CaClHO in P6$_{3}$mc
functional: DFT (r2SCAN)
cell parameter a: 3.872 Å
cell length c: 9.803 Å
measured: a = 3.864, c = 9.904 Å (X-ray powder diffraction)

InAlNSb in R3m, Se substituting for N, 14.3% Se
functional: DFT-LDA
cell parameter a: 3.944 Å
cell length c: 19.39 Å
⟨d$_{NN}$⟩ at the dopant site: 2.399 Å
atomic volume change ΔΩ/Ω$_{0}$: 5.399 %

ScAl$_{2}$In$_{3}$N$_{6}$ (scandium aluminum indium nitride) in C2/m
functional: DFT (PBEsol)
cell parameter a: 5.422 Å
b: 9.413 Å
cell length c: 5.436 Å
density: 6.688 g/cm3
avg. NN distance r$_{NN}$: 2.147 Å
conventional unit cell angle β: 109.3 °

TiSnS3Se in P3m1
functional: PBE+D3(BJ)
cell parameter a: 3.556 Å
cell length c: 11.55 Å